First-principles data

When YCuMg5 (P4/mmm) is calculated with DFT-PBEsol (remark: without LO-TO splitting), the highest Γ-point phonon frequency is 256 cm-1.
When AgRhTi (C2/c) is calculated with SG4, the density of states within about 0.2 eV of the Fermi energy is 0.521 states/eV per atom.
We ran vdW-DF-cx on Al2SSe2 (C2/m) and found that its calculated lowest direct bandgap is 1.991 eV.
When hcp elemental iron (P63/mmc) is calculated with MACE-MPA-0 (machine-learned potential), the max. Γ phonon freq. (computed cell) is 200.9 cm-1.